DFT results

Calculations on substitutional Ga at Ge site 10, coordinated by 8 Ti, on the amorphous side of the Ti0.50(Si,Ge)0.50/Si0.5Ge0.5 interface (sample 17) with HSE06 + spin-orbit coupling yield a segregation energy with respect to a bulk site of -0.0192 eV and an n-SBH change of -0.0377 eV.
With PET-MAD (a learned potential, unrelaxed), we obtain for Ga for Si in plane 3 (site 1, with 4 Si as neighbours) at a contact of amorphous Ti0.50Si0.50 on Si, sample 14 a segregation energy with respect to a bulk site of -0.536 eV.
Calculations on the tin dopant replacing silicon at film site 10, next to 8 Ti and 1 Si atoms, in sample 2 of an amorphous Ti0.62Si0.38 contact to silicon with r2SCAN (VASP, relaxed, spin orbit: False) yield a segregation energy with respect to a bulk site of 0.836 eV, an n-SBH change of -0.00239 eV and a dopant-induced volume change of 5.52 Å³.
Calculations on the As-for-Si substitution at plane 4, site 2 (4-fold coordinated by Si) in a-Co0.50Si0.50-on-Si contact sample 2 with PET-MAD (a learned potential, unrelaxed) yield a segregation energy with respect to a bulk site of -0.0802 eV.